Formula	Space group	Method	Elastic constant C44 [GPa]	Poisson's ratio (Hill average)	Longitudinal speed of sound in a polycrystal [km/s]	Transverse speed of sound in a polycrystal [km/s]	Elastic Debye temperature [K]
tetragonal AgCu5P	P4/mmm	MACE-MPA-0 (machine-learned potential)	39.00	0.364	4.429	2.048	287.0
trigonal W2Co8NiGa	P3m1	MACE-MPA-0 (machine-learned potential)	58.03	0.343	5.243	2.562	375.9
ZnPd3	P63/mmc	PET-OMat-S (machine-learned potential)	28.98	0.399	4.349	1.783	243.6
Mn5Co3PtNi	P4mm	MACE-MPA-0 (machine-learned potential)	130.3	0.295	5.561	2.996	426.6